Crystal; Space group; System; Theory; Remark; Formation energy from the elements [eV per atom]
ZrVC₂; No. 166; -; r²SCAN; -; -0.72
Pb₂TiSnO₆; No. 123; -; WC; -; -1.93
Ca₆SnSiN₂; No. 225; -; r²SCAN; -; -0.85
Sn₂CSi; No. 160; -; SevenNet-0 (machine-learned potential); -; 0.56
SnZnSSe; No. 156; -; GGA-PBE; -; -0.45
BiTaSe₄; No. 65; -; PBEsol+D3(BJ)-ATM+SOC; doubtful: it includes the strain energy of another functional's geometry; -0.23
Ge₇C; No. 38; -; r²SCAN; -; 0.33
La₂MnCoSi₂; No. 115; -; SevenNet-0 (machine-learned potential); -; -0.62
TaVN₂; No. 174; -; SevenNet-0 (machine-learned potential); -; -0.86
In₃PAs₂; No. 156; -; AM05; -; -0.23
GaAl₃N₄; No. 6; Pm configuration, 33% heteroatomic pairs; GGA-PBE; -; -1.17
CaSnTi₂O₆; No. 123; -; r²SCAN; doubtful: it includes the strain energy of another functional's geometry; -2.84
PbSnZnSe3; P3m1; -; LDA; doubtful: it includes the strain energy of another functional's geometry; -0.44
InGa₂Sb₃; No. 156; -; GGA-PBEsol; -; -0.07
TaSnW₂S₈; No. 25; -; r²SCAN; doubtful: it includes the strain energy of another functional's geometry; -0.66
MoSi₃C₄; No. 156; -; MS2; doubtful: it includes the strain energy of another functional's geometry; 0.12
Zn₄S₃Se; No. 156; -; r²SCAN; -; -0.95
TiPdSi2; P21/m; -; GGA-PBEsol; -; -0.56
Ge₂ZrSiO₆; No. 25; -; LDA; doubtful: it includes the strain energy of another functional's geometry; -2.43
MgAl₂ZrO₆; No. 155; -; MACE-MPA-0 (machine-learned potential); -; -3.08
Pb2TiHfO6; P4/mmm; -; GGA-PBE; -; -2.36
BaSrNb₂O₆; No. 123; -; MACE-MPA-0 (machine-learned potential); -; -2.91
Pd₃Cd₃Bi₂; No. 6; -; revTPSS; doubtful: it includes the strain energy of another functional's geometry; -0.21
NbMoN2; P-3m1; -; MACE-MPA-0 (machine-learned potential); -; -0.67